{"formula": "interstitial In atom in the vicinity of the a-HfO2/a-InGaZn4O7 interface", "case": "1.6 Å into the amorphous InGaZn4O7 from interface 1, bonded to 5 O at charge +3", "xc": "r2SCAN meta-GGA", "remark": "one site in one model; shallow levels aren't counted; includes a wider rearrangement of the stack", "stable charge state q for any E_F in the a-InGaZn4O7 gap [e]": 3}